Relaxed structures from a DFT study of these cases:
- a parallel bilayer of GaS in AbbA BccB stacking; under a vertical pressure of 4 GPa, sites lettered from the bottom, anions in capitals
- a parallel bilayer of GaS midway between AbbA BccB and AbbA CaaC stacking; under a vertical pressure of 4 GPa, sites lettered from the bottom, anions in capitals
- a parallel bilayer of GaS in AbbA AbbA stacking; under a vertical pressure of 4 GPa, sites lettered from the bottom, anions in capitals
- a parallel bilayer of GaS sliding from AbbA BccB to AbbA CaaC stacking; under a vertical pressure of 4 GPa, sites lettered from the bottom, anions in capitals
- a parallel bilayer of GaS with its upper layer shifted 1/6 of the cell's long diagonal from AbbA AbbA stacking; under a vertical pressure of 4 GPa, sites lettered from the bottom, anions in capitals
- a parallel bilayer of GaS with its upper layer shifted 5/12 of the cell's long diagonal from AbbA AbbA stacking; under a vertical pressure of 4 GPa, sites lettered from the bottom, anions in capitals

They can include metastable forms, forms that only their symmetry keeps from distorting, and reference structures, such as a clean host or a free molecule. Many lattices were held, and may come from another functional.

A free-standing sheet (4 Ga and 4 S atoms), relaxed in r2SCAN+rVV10 under a vertical pressure of 4 GPa:
8
Lattice="3.0972 -1.7882 0 3.0972 1.7882 0 0 0 27" pbc="T T F"
S 0 0 7.32
Ga 2.065 0 8.368
Ga 2.065 0 10.772
S 0 0 11.827
S 0 0 15.173
Ga 2.065 0 16.228
Ga 2.065 0 18.632
S 0 0 19.68

A free-standing sheet (4 Ga and 4 S atoms), relaxed in r2SCAN+rVV10 with the layers' lateral shift held under a vertical pressure of 4 GPa:
8
Lattice="3.0972 -1.7882 0 3.0972 1.7882 0 0 0 27" pbc="T T F"
S 0.04 0 7.458
Ga 2.105 0 8.507
Ga 2.03 0 10.91
S 6.149 0 11.964
S 1.077 0 15.036
Ga 3.129 0 16.09
Ga 3.059 0 18.493
S 0.994 0 19.542

A free-standing sheet (4 Ga and 4 S atoms), relaxed in r2SCAN+rVV10 under a vertical pressure of 4 GPa:
8
Lattice="3.0972 -1.7882 0 3.0972 1.7882 0 0 0 27" pbc="T T F"
S 0 0 7.611
Ga 2.065 0 8.66
Ga 2.065 0 11.064
S 0 0 12.117
S 2.065 0 14.885
Ga 4.13 0 15.936
Ga 4.13 0 18.34
S 2.065 0 19.388

A free-standing sheet (4 Ga and 4 S atoms), relaxed in r2SCAN+rVV10 with the layers' lateral shift held under a vertical pressure of 4 GPa:
8
Lattice="3.0972 -1.7882 0 3.0972 1.7882 0 0 0 27" pbc="T T F"
S 6.178 0 7.586
Ga 2.049 0 8.635
Ga 2.08 0 11.039
S 0.017 0 12.091
S 2.567 0 14.909
Ga 4.638 0 15.961
Ga 4.657 0 18.365
S 2.592 0 19.413

A free-standing sheet (4 Ga and 4 S atoms), relaxed in r2SCAN+rVV10 with the layers' lateral shift held under a vertical pressure of 4 GPa:
8
Lattice="3.0972 -1.7882 0 3.0972 1.7882 0 0 0 27" pbc="T T F"
S 6.191 0 7.56
Ga 2.061 0 8.609
Ga 2.07 0 11.013
S 0.002 0 12.066
S 3.099 0 14.934
Ga 5.167 0 15.987
Ga 5.159 0 18.391
S 3.094 0 19.44

A free-standing sheet (4 Ga and 4 S atoms), relaxed in rev-vdW-DF2 under a vertical pressure of 4 GPa:
8
Lattice="3.1181 -1.8002 0 3.1181 1.8002 0 0 0 27" pbc="T T F"
S 0 0 7.305
Ga 2.079 0 8.366
Ga 2.079 0 10.782
S 0 0 11.852
S 0 0 15.148
Ga 2.079 0 16.218
Ga 2.079 0 18.634
S 0 0 19.695

A free-standing sheet (4 Ga and 4 S atoms), relaxed in rev-vdW-DF2 with the layers' lateral shift held under a vertical pressure of 4 GPa:
8
Lattice="3.1181 -1.8002 0 3.1181 1.8002 0 0 0 27" pbc="T T F"
S 0.048 0 7.449
Ga 2.127 0 8.511
Ga 2.036 0 10.926
S 6.182 0 11.995
S 1.089 0 15.005
Ga 3.154 0 16.074
Ga 3.075 0 18.489
S 0.996 0 19.551

A free-standing sheet (4 Ga and 4 S atoms), relaxed in rev-vdW-DF2 under a vertical pressure of 4 GPa:
8
Lattice="3.1181 -1.8002 0 3.1181 1.8002 0 0 0 27" pbc="T T F"
S 0 0 7.604
Ga 2.079 0 8.666
Ga 2.079 0 11.082
S 0 0 12.152
S 2.079 0 14.85
Ga 4.157 0 15.917
Ga 4.157 0 18.333
S 2.079 0 19.395

A free-standing sheet (4 Ga and 4 S atoms), relaxed in rev-vdW-DF2 with the layers' lateral shift held under a vertical pressure of 4 GPa:
8
Lattice="3.1181 -1.8002 0 3.1181 1.8002 0 0 0 27" pbc="T T F"
S 6.216 0 7.578
Ga 2.058 0 8.64
Ga 2.098 0 11.056
S 0.021 0 12.125
S 2.581 0 14.876
Ga 4.667 0 15.944
Ga 4.69 0 18.359
S 2.612 0 19.421

A free-standing sheet (4 Ga and 4 S atoms), relaxed in rev-vdW-DF2 with the layers' lateral shift held under a vertical pressure of 4 GPa:
8
Lattice="3.1181 -1.8002 0 3.1181 1.8002 0 0 0 27" pbc="T T F"
S 6.231 0 7.553
Ga 2.074 0 8.615
Ga 2.086 0 11.031
S 0.003 0 12.1
S 3.121 0 14.9
Ga 5.204 0 15.969
Ga 5.192 0 18.385
S 3.113 0 19.447

A free-standing sheet (4 Ga and 4 S atoms), relaxed in optB86b-vdW under a vertical pressure of 4 GPa:
8
Lattice="3.1107 -1.796 0 3.1107 1.796 0 0 0 27" pbc="T T F"
S 0 0 7.303
Ga 2.074 0 8.368
Ga 2.074 0 10.781
S 0 0 11.853
S 0 0 15.147
Ga 2.074 0 16.219
Ga 2.074 0 18.632
S 0 0 19.697

A free-standing sheet (4 Ga and 4 S atoms), relaxed in optB86b-vdW with the layers' lateral shift held under a vertical pressure of 4 GPa:
8
Lattice="3.1107 -1.796 0 3.1107 1.796 0 0 0 27" pbc="T T F"
S 0.049 0 7.446
Ga 2.123 0 8.511
Ga 2.031 0 10.923
S 6.167 0 11.995
S 1.088 0 15.005
Ga 3.148 0 16.077
Ga 3.067 0 18.489
S 0.993 0 19.554

A free-standing sheet (4 Ga and 4 S atoms), relaxed in optB86b-vdW under a vertical pressure of 4 GPa:
8
Lattice="3.1107 -1.796 0 3.1107 1.796 0 0 0 27" pbc="T T F"
S 0 0 7.602
Ga 2.074 0 8.667
Ga 2.074 0 11.079
S 0 0 12.151
S 2.074 0 14.851
Ga 4.148 0 15.92
Ga 4.148 0 18.332
S 2.074 0 19.398

A free-standing sheet (4 Ga and 4 S atoms), relaxed in optB86b-vdW with the layers' lateral shift held under a vertical pressure of 4 GPa:
8
Lattice="3.1107 -1.796 0 3.1107 1.796 0 0 0 27" pbc="T T F"
S 6.201 0 7.574
Ga 2.053 0 8.639
Ga 2.093 0 11.051
S 0.021 0 12.123
S 2.575 0 14.878
Ga 4.656 0 15.948
Ga 4.68 0 18.361
S 2.606 0 19.426

A free-standing sheet (4 Ga and 4 S atoms), relaxed in optB86b-vdW with the layers' lateral shift held under a vertical pressure of 4 GPa:
8
Lattice="3.1107 -1.796 0 3.1107 1.796 0 0 0 27" pbc="T T F"
S 6.217 0 7.548
Ga 2.069 0 8.614
Ga 2.081 0 11.026
S 0.003 0 12.098
S 3.114 0 14.902
Ga 5.191 0 15.974
Ga 5.179 0 18.386
S 3.106 0 19.452

A free-standing sheet (4 Ga and 4 S atoms), relaxed in LDA under a vertical pressure of 4 GPa:
8
Lattice="3.059 -1.7661 0 3.059 1.7661 0 0 0 27" pbc="T T F"
S 0 0 7.381
Ga 2.039 0 8.436
Ga 2.039 0 10.813
S 0 0 11.877
S 0 0 15.123
Ga 2.039 0 16.187
Ga 2.039 0 18.564
S 0 0 19.619

A free-standing sheet (4 Ga and 4 S atoms), relaxed in LDA with the layers' lateral shift held under a vertical pressure of 4 GPa:
8
Lattice="3.059 -1.7661 0 3.059 1.7661 0 0 0 27" pbc="T T F"
S 0.044 0 7.526
Ga 2.084 0 8.582
Ga 2 0 10.958
S 6.069 0 12.021
S 1.065 0 14.979
Ga 3.092 0 16.042
Ga 3.02 0 18.419
S 0.981 0 19.474

A free-standing sheet (4 Ga and 4 S atoms), relaxed in LDA under a vertical pressure of 4 GPa:
8
Lattice="3.059 -1.7661 0 3.059 1.7661 0 0 0 27" pbc="T T F"
S 0 0 7.698
Ga 2.039 0 8.753
Ga 2.039 0 11.13
S 0 0 12.193
S 2.039 0 14.809
Ga 4.079 0 15.869
Ga 4.079 0 18.246
S 2.039 0 19.302

A free-standing sheet (4 Ga and 4 S atoms), relaxed in LDA with the layers' lateral shift held under a vertical pressure of 4 GPa:
8
Lattice="3.059 -1.7661 0 3.059 1.7661 0 0 0 27" pbc="T T F"
S 6.098 0 7.668
Ga 2.02 0 8.723
Ga 2.058 0 11.1
S 0.021 0 12.163
S 2.533 0 14.838
Ga 4.58 0 15.9
Ga 4.601 0 18.277
S 2.562 0 19.332

A free-standing sheet (4 Ga and 4 S atoms), relaxed in LDA with the layers' lateral shift held under a vertical pressure of 4 GPa:
8
Lattice="3.059 -1.7661 0 3.059 1.7661 0 0 0 27" pbc="T T F"
S 6.113 0 7.64
Ga 2.034 0 8.695
Ga 2.046 0 11.072
S 0.003 0 12.135
S 3.062 0 14.865
Ga 5.105 0 15.928
Ga 5.093 0 18.305
S 3.054 0 19.36

A free-standing sheet (4 Ga and 4 S atoms), relaxed in r2SCAN+rVV10 with the layers' lateral shift held under a vertical pressure of 4 GPa:
8
Lattice="3.0972 -1.7882 0 3.0972 1.7882 0 0 0 27" pbc="T T F"
S 3.094 1.753 7.522
Ga 2.061 -0.034 8.571
Ga 2.07 0.03 10.975
S 3.099 -1.749 12.028
S 3.099 0.408 14.972
Ga 5.167 0.417 16.025
Ga 5.158 0.481 18.429
S 3.094 0.482 19.478
